LiSrSb [P4/nmm] / DFT-PBEsol / Voigt–Reuss–Hill shear modulus 25.33 GPa / Young's modulus (Voigt–Reuss–Hill average) 61.49 GPa / elastic stiffness constant C11 77.24 GPa / elastic stiffness constant C12 14.28 GPa / elastic stiffness constant C13 23.93 GPa / elastic stiffness constant C33 47.75 GPa
Ca₄MgS₅ [Immm] / SevenNet-0 (machine-learned potential) / Voigt–Reuss–Hill shear modulus 30.63 GPa / Young's modulus (Voigt–Reuss–Hill average) 78.89 GPa / isotropic Poisson ratio (VRH) 0.288 / polycrystalline longitudinal elastic wave velocity v_l 6.327 km s⁻¹ / isotropic aggregate V_S 3.453 km s⁻¹ / elastic Debye temperature θ_D 407.3 K
Cu₂ZrF₈ [I422] / SevenNet-l3i5 (machine-learned potential) / Voigt–Reuss–Hill shear modulus 23.86 GPa / Young's modulus (Voigt–Reuss–Hill average) 60.29 GPa / elastic stiffness constant C11 46.06 GPa / elastic stiffness constant C12 23.77 GPa / elastic stiffness constant C13 39.48 GPa / elastic stiffness constant C33 153.7 GPa
ordered HfZrMo₀.₂₅W₀.₇₅Ir [P4̄3m] / PET-MAD-S 1.6 (machine-learned potential) / Voigt–Reuss–Hill shear modulus 63.02 GPa / Young's modulus (Voigt–Reuss–Hill average) 167.2 GPa / Γ-point frequency of the computational cell's topmost phonon branch 222.6 cm^-1 / alloy formation enthalpy from the F4̄3m parent compounds HfZrMoIr and HfZrWIr 0.201 meV per atom / isotropic Poisson ratio (VRH) 0.327 / polycrystalline longitudinal elastic wave velocity v_l 4.110 km s⁻¹